First-principles data

potassium iodide, film, in (001) orientation,, about 10 Å thick, with Rb for the outermost K
functional: HSE
ionization potential: 6.16 eV

Cd2MgSe3(100) surface (I-4m2, #119), 10.7 Å film
functional: PBE+D3(BJ)
ionization potential: 5.79 eV

TiGe2O6(001) surface (C2, #5), 5.8 Å film
functional: GGA-PBEsol
ionization potential: 7.19 eV

CdHgTe2 (P3m1), (11-20) surface, 6.9 Å film
functional: GGA-PBE
ionization potential: 5.21 eV

wurtzite zinc sulfide(11-20) surface (P6_3mc, #186), 7.7 Å film
functional: PW91+U
ionization potential: 6.53 eV
measured: ZnS (phase not stated): ionisation energy = 7.5 eV (photothreshold)

In2SeS (P-3m1, #164), freestanding sheet, 1 layer
functional: PBE+D3(BJ)
remark: doubtful
ionization potential: 6.09 eV

NbVO5(010) surface (Cm, #8), 9.2 Å film
functional: GGA-PBE
ionization potential: 6.68 eV

MgGeP2 (Pna21), (010) surface, 16.3 Å film
functional: r²SCAN
ionization potential: 5.65 eV

TiWO5 (Pmn21), (100) surface, 7.6 Å film
functional: GGA-PBE
ionization potential: 6.92 eV

SnSSe (P63mc), sheet, 1 layer
functional: HSEsol
remark: doubtful
ionization potential: 6.86 eV

brucite H2MgO2 (P-3m1, #164), freestanding sheet, 2 layers
functional: DFT-LDA
ionization potential: 4.67 eV

Bi4S3Te3(010) surface (Cm, #8), 4.2 Å film
functional: r²SCAN
ionization potential: 5.01 eV

Ga2AlP3(11-20) surface (P3m1, #156), 3.8 Å film
functional: HSE06@PBE
ionization potential: 6.19 eV

VCrBr3Cl3, freestanding sheet
functional: GGA-PBE
remark: doubtful
ionization potential: 5.69 eV

In3Se2S (Cm), sheet, 1 layer
functional: vdW-DF-cx
remark: doubtful
ionization potential: 6.15 eV

Nb2AsP(010) surface (Pc, #7), 9.6 Å film
functional: r²SCAN
ionization potential: 3.97 eV

ScAlN2(11-20) surface (P3m1, #156), 10.0 Å film
functional: GGA-PBE
ionization potential: 4.07 eV

Pb3S2Se(110) surface (I4/mmm, #139), 6.1 Å film
functional: GGA-PBE
ionization potential: 4.45 eV

Ge (P43212), (001) surface, 5.3 Å film, hydrogen-capped
functional: DFT-LDA
ionization potential: 4.87 eV

Ga4As3Sb(010) surface (Cm, #8), 6.1 Å film
functional: vdW-DF-cx
ionization potential: 5.11 eV

In2Ga2AlP5(11-20) surface (R3m, #160), 7.9 Å film
functional: r²SCAN
ionization potential: 5.62 eV

CdAs(001) surface (Pbca, #61), 4.1 Å film
functional: PBE+D4
ionization potential: 4.51 eV

potassium yttrium tetrafluoride, film, in (11-20) orientation,, about 8 Å thick (on the ordered crystal's own axes), with Na for the outermost K
functional: HSE06@PBE
ionization potential: 9.75 eV

GaAlO3(11-20) surface (R-3, #148), 7.4 Å film
functional: revPBE+D3(BJ)
ionization potential: 6.92 eV